Simulation summary

| compound | symmetry | case | functional | result |
|---|---|---|---|---|
| CaCoSb2 | P4/nmm | Mn substituting for Co, 1 in 8 | PBEsol | substitution energy 0.56 eV |
| Mg2InN | R-3m | (11-20) surface, 4.8 Å film | r²SCAN | work function 4.12 eV |